DFT results

We ran RPBE on Mo substituting for Cu at the Σ5 (210)[001] symmetric tilt grain boundary in fcc Cu (one Mo atom per 0.14 nm² of boundary, pulled along its normal at 0 K with the lateral lattice held, 30-site bicrystal 3.6 Å across at its narrowest with boundaries 12 Å apart) (remark: not checked against measurements; usually a few % past an instability) and found that its theoretical tensile strength (peak normal stress) is 16.7 GPa.
When GeTe (R3m, no. 160) (polar rhombohedral structure, in tension along [10-1-1], other stresses relaxed) is calculated with PBEsol (remark: the same calculation in r2SCAN missed its lab check; the functionals may not fail in the same way), the tensile σ_ideal (first true-stress peak) is 3.44 GPa.
When Ni2Al3 (P-3m1) (D513 structure, in tension along [0001], other stresses relaxed) is calculated with r2SCAN (remark: this method missed its lab check), the tensile σ_ideal (first true-stress peak) is 24.5 GPa and the ideal strength normalized by Young's modulus is 0.082.
When O2Zr (P21/c, no. 14) (baddeleyite structure, axes a < b < c, β = 99°, in tension along [100], other stresses relaxed) is calculated with PBEsol (remark: the same calculation in r2SCAN missed its lab check; the functionals may not fail in the same way; the crystal gives way abruptly), the tensile σ_ideal (first true-stress peak) is 25.5 GPa.
We ran RPBE on B2Zr (P6/mmm, no. 191) (AlB2-type structure, in tension along [10-10], other stresses relaxed) (remark: the same calculation in r2SCAN missed its lab check) and found that its tensile σ_ideal (first true-stress peak) is 30.0 GPa.
We ran HSE06 on r2SCAN geometries on Ge (P63/mmc, no. 194) (hexagonal-diamond structure, in tension along [10-10], other stresses relaxed) (remark: the same calculation in r2SCAN missed its lab check) and found that its ideal strength in tension, estimated at the strain where the r2SCAN stress peaks is 15.6 GPa.
When Ru (P63/mmc) (in tension along [2-1-13], other stresses relaxed) is calculated with PBEsol (remark: the same calculation in r2SCAN missed its lab check; in r2SCAN an instability sets in before the peak), the tensile σ_ideal (first true-stress peak) is 33.5 GPa.
When NTa (P-62m, no. 189) (ε-phase structure, in tension along [10-10], other stresses relaxed) is calculated with RPBE (remark: the same calculation in r2SCAN missed its lab check), the tensile σ_ideal (first true-stress peak) is 45.7 GPa.
We ran HSE06 on r2SCAN geometries on OZn (P63mc, no. 186) (wurtzite structure, under a constant hydrostatic pressure of 4 GPa, in tension along [0001], other stresses relaxed, stress and strain counted from the hydrostatic state) (remark: not checked against measurements) and found that its ideal strength in tension, estimated at the strain where the r2SCAN stress peaks is 31.7 GPa.